With r2SCAN, we obtain for the Pt2Zr4N(1 0 0) surface [Fd-3m, cubic] a WF of 3.5 eV. With r2SCAN, we obtain for Cd3HgCs2Te5 [P-1, triclinic] a magnetization M of 0.0 μ_B/atom.